## Co4Pt (space group P-3m1)
r2SCAN meta-GGA results
density: 12.03 g/cm³
energy above competing phases: 142 meV/atom
cohesive energy: 4.87 eV/atom
states at Fermi level: 0.60 per eV per atom

## FeKN (space group P4/nmm)
r2SCAN+rVV10 results
density: 2.68 g/cm³
energy above competing phases: 107 meV/atom
cohesive energy: 3.60 eV/atom
states at Fermi level: 0.34 per eV per atom

## ClGdH2O2 (space group P2_1/m)
GGA-PBE results
density: 4.94 g/cm³
energy above competing phases: -11 meV/atom
cohesive energy: 4.72 eV/atom

## LaRu3B2 (space group P6/mmm)
GGA-PBE results
density: 9.35 g/cm³
energy above competing phases: 30 meV/atom
cohesive energy: 6.56 eV/atom
states at Fermi level: 0.65 per eV per atom

## K4O4Pb (space group P-1)
r2SCAN meta-GGA results
density: 3.79 g/cm³
energy above competing phases: -62 meV/atom
cohesive energy: 3.36 eV/atom

## Al3C4Ta2 (space group P6_3/mmc)
GGA-PBE results
density: 8.02 g/cm³
energy above competing phases: 66 meV/atom
cohesive energy: 6.69 eV/atom
states at Fermi level: 0.14 per eV per atom

## O4RbScSi (space group P31c)
r2SCAN meta-GGA results
density: 3.04 g/cm³
energy above competing phases: 32 meV/atom
cohesive energy: 6.07 eV/atom

## vacancy-ordered double perovskite Br6HfRb2 (space group Fm-3m)
r2SCAN+rVV10 results
density: 4.66 g/cm³
energy above competing phases: -83 meV/atom
cohesive energy: 3.78 eV/atom

## B2CoW (space group Pnma)
r2SCAN meta-GGA results
density: 12.20 g/cm³
energy above competing phases: 77 meV/atom
cohesive energy: 6.56 eV/atom
states at Fermi level: 0.49 per eV per atom

## AlNaSe2 (space group I-42d)
r2SCAN meta-GGA results
density: 3.30 g/cm³
energy above competing phases: -61 meV/atom
cohesive energy: 3.66 eV/atom

## BC4N4Rh (space group I-4m2)
r2SCAN meta-GGA results
density: 2.04 g/cm³
energy above competing phases: 391 meV/atom
cohesive energy: 6.01 eV/atom

## Gd4O2N2Se (space group R-3m)
r2SCAN meta-GGA results
density: 8.37 g/cm³
energy above competing phases: 74 meV/atom
cohesive energy: 6.33 eV/atom

## La3Ti4O12 (space group Im-3)
GGA-PBE results
density: 5.50 g/cm³
energy above competing phases: 23 meV/atom
cohesive energy: 7.00 eV/atom
states at Fermi level: 0.24 per eV per atom

## CuGaI4 (space group P-42c)
r2SCAN+rVV10 results
density: 5.10 g/cm³
energy above competing phases: 13 meV/atom
cohesive energy: 2.60 eV/atom

## CsCuI3 (space group I4/mmm)
r2SCAN meta-GGA results
density: 4.88 g/cm³
energy above competing phases: 3 meV/atom
cohesive energy: 2.49 eV/atom

## Cu4RbS3 (space group P4/mmm)
r2SCAN meta-GGA results
density: 5.04 g/cm³
energy above competing phases: 6 meV/atom
cohesive energy: 3.67 eV/atom
states at Fermi level: 0.47 per eV per atom
expt.: density = 4.975 g/cm³ (tetragonal, X-ray density)

## MnNdSb2 (space group P4/nmm)
r2SCAN meta-GGA results
density: 7.16 g/cm³
energy above competing phases: 34 meV/atom
states at Fermi level: 0.24 per eV per atom

## NaSbSr (space group Pnma)
GGA-PBE results
density: 3.96 g/cm³
energy above competing phases: 7 meV/atom
cohesive energy: 2.63 eV/atom

## Br6Cs2KY (space group C2/c)
r2SCAN+rVV10 results
density: 3.62 g/cm³
energy above competing phases: 32 meV/atom
cohesive energy: 3.68 eV/atom

## CdPtCl6 (space group R3)
r2SCAN+rVV10 results
density: 4.38 g/cm³
cohesive energy: 2.90 eV/atom

## AsCs2K (space group P2_13)
GGA-PBE results
density: 3.51 g/cm³
cohesive energy: 1.53 eV/atom

## KNi2F6 (space group Fm-3m)
r2SCAN meta-GGA results
density: 3.92 g/cm³
energy above competing phases: 57 meV/atom
cohesive energy: 4.03 eV/atom
states at Fermi level: 0.14 per eV per atom

## bromine monochloride (space group C2/m)
r2SCAN+rVV10 results
density: 2.91 g/cm³
energy above competing phases: 142 meV/atom
cohesive energy: 1.39 eV/atom

## La4Rh3As2Te2 (space group Imm2)
GGA-PBE results
density: 7.64 g/cm³
energy above competing phases: -30 meV/atom
cohesive energy: 5.34 eV/atom
states at Fermi level: 0.34 per eV per atom